Calculated properties

OH/H-terminated Si0.5Ge0.5(100), OH on dimer Si and H on dimer Ge, on alternate sides of the row, recoil ejection of Si(OH) from the surface, single 7.605 eV recoil event, entire Si(OH) fragment knocked perpendicularly away from the surface, initially held by 3 Si–Ge bonds with its Si atom 2.10 Å lower than the highest atom, lateral cell area 1.22 nm², 0 K
functional: r2SCAN molecular dynamics
restoring force on the Si(OH) group at t = 10.3 fs: 3.53 eV/Å
restoring force on the Si(OH) group at t = 19.3 fs: 4.23 eV/Å
restoring force on the Si(OH) group at t = 32.8 fs: 2.05 eV/Å
restoring force on the Si(OH) group at t = 47.8 fs: 0.86 eV/Å
restoring force on the Si(OH) group at t = 64.3 fs: 1.01 eV/Å
restoring force on the Si(OH) group at t = 83.8 fs: 0.77 eV/Å